Computed values

ZrNi8Au3 (R3m) by r²SCAN → mean Bader basin volume V_Bader of Zr 12.3 Å3, mean Bader basin volume V_Bader of Ni 11.1 Å3, mean Bader basin volume V_Bader of Au 17.9 Å3
Zr5AgSn3 (P63/mcm) by r²SCAN → mean Bader basin volume V_Bader of Zr 17.1 Å3, mean Bader basin volume V_Bader of Ag 21.8 Å3, mean Bader basin volume V_Bader of Sn 29.4 Å3
V(SO4)2 (C2/m) by r2SCAN+U+rVV10 → mean Bader basin volume V_Bader of V 7.4 Å3, mean Bader basin volume V_Bader of S 3.6 Å3, mean Bader basin volume V_Bader of O 15.1 Å3
KTaH2Cl8 (P-1) by r2SCAN+rVV10 → mean Bader basin volume V_Bader of K 22.6 Å3, mean Bader basin volume V_Bader of Ta 10.7 Å3, mean Bader basin volume V_Bader of H 3.8 Å3, mean Bader basin volume V_Bader of Cl 31.9 Å3